First-principles data

thermal ALD of Ni2Si on Ni-terminated δ-Ni2Si(100) (axes b < a < c) from Ni(EtCp)2, then Si2Cl6, then H2 (doses: 10 Pa for 2 s then 100 Pa for 10 s then 100 Pa for 10 s, with 5 s purges) was studied in a mean-field microkinetic model on optB88-vdW//rev-vdW-DF2 (worse than guessing on published processes) (remark: this model missed its lab check; growth from the precursor alone may be false; the model has no sink for the precursor's carbon, so any that stays limits growth; no growth of Ni2Si; that may be false, as this functional puts deposition too far uphill; not yet steady), where its net Ni growth per cycle at 100 °C equals 0.12 atoms/nm² and its net Si growth per cycle at 100 °C equals 0.059 atoms/nm².
Within a mean-field microkinetic model on RPBE//rev-vdW-DF2 (worse than guessing on published processes), thermal ABC-type ALD of NiSi (A = NiCl2, B = Si2Cl6, C = H2) on Ni/Si-terminated NiSi(111) (doses: 10 Pa for 2 s then 100 Pa for 10 s then 100 Pa for 10 s, with 5 s purges) (remark: this model missed its lab check; growth from the precursor alone may be false; self-limited growth, off the film's composition) is found to have a net Ni growth per cycle at 200 °C of 0.89 atoms/nm² and a net Si growth per cycle at 200 °C of 0.00 atoms/nm².
Within a mean-field microkinetic model on optB88-vdW//rev-vdW-DF2 (worse than guessing on published processes), NiSi2 thermal ALD with alternating Ni(CO)4 and SiH3N(CH3)2 pulses, Ni(CO)4 first, on Si-terminated NiSi2(111) (doses: 10 Pa for 2 s then 100 Pa for 10 s, with 5 s purges) (remark: this model missed its lab check; growth from the precursor alone may be false; the model has no sink for the precursor's carbon, so any that stays limits growth; unlimited, CVD-like growth from an endless supply of gas) is found to have a net Ni growth per cycle at 300 °C of 4.4 atoms/nm², a net Si growth per cycle at 300 °C of 8.8 atoms/nm², a net Ni growth per cycle at 400 °C of 5.7 atoms/nm² and a net Si growth per cycle at 400 °C of 11 atoms/nm².